AlN (space group P63mc), C on Al's site at the threading screw (c-type) dislocation, Burgers vector [0001], line along [0001], lowest core structure found, one defect per 10.0 Å of line by r2SCAN → d_NN(C) at the dislocation core, q = +1 1.32 Å, Löwdin Q(C), core site, charge state +1 0.45 e, distance from the dislocation core center to the most stable site, q = +1 1.1 Å, excess Voronoi volume, in the undecorated dislocation core, of the lowest-energy site for defect charge +1 11.7 %